Computed values

| Formula | System | Functional | Remark | Quadrupole coupling eQVzz/h of ⁷⁵As [MHz] | Net spin on the atom (in its Voronoi cell) [electrons] |
|---|---|---|---|---|---|
| zinc-blende gallium arsenide | defect pair of substitutional B on the Ga site and the Ga vacancy (B_{Ga}–V_{Ga}), charge 0, spin 3/2, about Cs symmetry, nucleus: As with 1 B at 2.16 Å and 3 Ga at 2.49 Å, 3.47 Å from the atom with the most spin | r2SCAN on HSE06 geometries | the ground state is unsure | 37.2 | 0.042 |